DFT results

Calculations on a two-dimensional crystal of Zr₃S₃Se₂Te [Cm] (layer number N = 1) with HSE06+D3 yield a calculated Eg^dir of 0.792 eV.
Calculations on InGa₂AlAs₄ [I4̄] with PBEsol+D3(BJ) (remark: doubtful: it includes the strain energy of another functional's geometry) yield an E_form of -0.25 eV per atom.
Calculations on a Li_Ni center in NiCuSn₂ [Pmma] (1 out of 8) with PBEsol yield a substitution energy E_sub of 0.13 eV.
Calculations on CsTlTe [P3m1] with TASK yield a calculated Eg^dir of 2.897 eV.
Calculations on WRu₆Al₅ [Cmmm] with mBEEF yield a density of states N(E) averaged over approximately EF ± 0.4 eV of 0.513 states/eV per atom.
Calculations on Sb substituting for Se in AgGaSSe [I212121] (25% Sb) with r2SCAN yield a unit-cell parameter a of 5.698 Å, a unit cell dimension b of 6.015 Å, a c-axis length of 11.04 Å, a ⟨d⟩ from the doped site to its 4 NNs of 2.651 Å and a relative variation of the volume per atom of 2.359 %.
Calculations on Ge substituting for Ga in HfCoNiGa [F-43m] (1 in 8) with r2SCAN yield a substitution energy E_sub of 0.34 eV.
Calculations on AgBGeO₄ [I4̄] with r2SCAN yield a unit-cell parameter a of 4.878 Å and a c-axis length of 7.042 Å.
With LDA, we obtain for N substituting for C in Y5C [R-3m] (1 in 4) a density of states N(E) averaged over approximately EF ± 0.4 eV of 1.223 states/eV per atom.
With PET-OMat-S (machine-learned potential), we obtain for GaAlSe₃ [Cc] a VRH shear modulus G of 20.65 GPa, an E_Hill of 49.49 GPa, a largest normal-mode wavenumber at the simulation cell's Brillouin-zone center of 390.1 cm^-1, a polycrystalline Poisson's ratio ν (Hill average) of 0.199, an aggregate compressional wave velocity VP of 3.593 km s⁻¹ and a transverse elastic wave velocity in the polycrystal of 2.204 km s⁻¹.
Calculations on the (010) MgIn₂ surface [Cm] (film thickness 8.4 Å) with HSEsol (remark: doubtful: it includes the strain energy of another functional's geometry) yield a surface energy per unit area of 0.59 J/m^2.
Calculations on Nb₆RuPd [Pm3̄] with PBEsol yield an average volume per atom of 16.7 Å^3/atom.
Calculations on LuYO₄ [Cm] with MACE-MPA-0 (machine-learned potential) yield a bulk modulus of 160 GPa.
With r2SCAN, we obtain for CaGa₂Sn [Pnma] a unit-cell parameter a of 7.256 Å, a unit cell dimension b of 4.610 Å and a c-axis length of 11.30 Å.
Calculations on a two-dimensional crystal of cadmium(II) chloride [R3̄m] (5 ML) with LDA yield a valence band maximum below the vacuum level of 8.07 eV.
Calculations on Mo₃Ru [Pm3̄n] with HISS yield a density of states N(E) averaged over approximately EF ± 0.4 eV of 0.775 states/eV per atom.
Calculations on a Mg_W center in Ba₃W₂O₉ [R3̄c] (1 out of 4) with r²SCAN+rVV10 yield a cell spin magnetic moment of 4 Bohr magnetons and a max. atomic spin moment ms of 0.825 Bohr magnetons.
With LDA, we obtain for HfSnS₂Te₂ [P3m1] a density of states N(E) averaged over approximately EF ± 0.4 eV of 0.360 states/eV per atom.
Calculations on the (112̄0) TiCoAl₂ surface [R3m] (film thickness 7.1 Å) with PBEsol yield a density of states N(E) averaged over approximately EF ± 0.2 eV of 0.891 states/eV per atom.
Calculations on a neutral V_Au center (next to 2 Ag, 2 Au and 8 Pd) in Pd₄Au₂Ag [P1] (28-atom cell, chemical potentials of the pure elements) with HSE06 (remark: doubtful: it includes the strain energy of another functional's geometry) yield a defect formation enthalpy ΔHf of 1.57 eV.
With AM05, we obtain for the (112̄0) In₂GaP₂As surface [P3̄m1] (film thickness 9.5 Å) (remark: doubtful: it includes the strain energy of another functional's geometry) a surface energy per unit area of 0.46 J/m^2.
With r2SCAN, we obtain for the (101) Ti₃Zn₂Ga surface [P4/mmm] (film thickness 8.1 Å) a vacuum work function of 3.95 eV.
With HSE06, we obtain for a Se_Te center (next to 2 Bi, 3 In and 1 Sb) in In₂BiSbTe₄ [P2/m] (1 out of 16) (remark: doubtful: it includes the strain energy of another functional's geometry) a substitution energy E_sub of -0.18 eV.
Calculations on a neutral As vacancy (4-fold site) in Ba2Ag4SbAs3 [P-4m2] (30-atom cell) with r2SCAN (remark: doubtful: the average over energy may be far from the value at the Fermi level itself, and can even change the other way) yield a density of states N(E) averaged over approximately EF ± 0.4 eV of 0.278 states/eV per atom.